[r²SCAN] In-Ga-Zn oxide (amorphous, 3:1:2 metal atomic ratio), O atom (bonded to 3 In and 1 Ga; 3.18 Å from the defect) at interstitial H (charge -1; as H on metal; nearest metals In at 1.7 Å, Ga at 2.9 Å, In at 3.0 Å, In at 3.4 Å and In at 3.4 Å) (remark: not checked against measurements; a learned potential made the glass; usually not the lowest form at this charge; without the cell's charged background, about 0.2 eV higher per unit of positive charge; with the core hole its sign may differ): initial-state oxygen 1s core-electron binding energy minus its mean value in the film without defects = -0.11 eV, initial-state oxygen 1s core-electron binding energy minus that of the same atom without the defect = 0.03 eV
[ωB97M-V/SMD//B3LYP-D4] Sn–O bond-breaking reaction between OH⁻ and Sn(OH)3-OSi(OH)3 (tin silicate in the cluster approximation) under aqueous conditions, 3 extra explicit H2O, [etchant] = 1 M, hydrolysis pathway (remark: this method missed its lab check; the change with temperature is unreliable; rough, as its top isn't a saddle; the metal has fewer neighbors than in many solids, so may react far more easily than its film; the metal may hold too few waters; ωB97M-V's barriers on metals are below measured ones; forms with a further bridge, which can be much lower, were left out): overall free-energy barrier ΔG‡ (80 °C, largest climb from the reactants or any earlier minimum) = 39.9 kJ mol⁻¹, per-bond log10 TST rate (rate in s⁻¹) for 1 M etchant at T = 80 °C = 7.0
[r2SCAN+rVV10] clean (110) surface of tungsten, tricarbonyl(cycloheptatriene)molybdenum adsorbed on a full inhibitor layer of trimethoxy(propyl)silane (bound by Si(nPr)(OMe)3 → SiC5H13O2* + CH2O* + ½ H2; 2.0 per nm²), 1.48 nm² surface unit cell: shortest H···H distance between the molecule and an inhibitor = 1.99 angstrom, vertical position of the precursor's Mo atom relative to the topmost non-hydrogen atom of the unperturbed layer, positive above = 0.7 angstrom, net charge of the adsorbed molecule by Bader charge analysis = -0.07 e
[transition-state theory on optB88-vdW//r2SCAN+rVV10] bare TiN(100) slab, reaction HfCp2Me2 → C12H15Hf* + H* (by C-H scission, with the H going to the surface's N; HfCp2Me2 = bis(cyclopentadienyl)dimethylhafnium), cell footprint 1.16 nm², gas pressure set to 10 Pa (remark: r2SCAN+rVV10 missed its lab check on sticking probabilities; with estimated vibrations): lg(k/s⁻¹) for the reaction starting from the adsorbed state, 250 °C = 2.8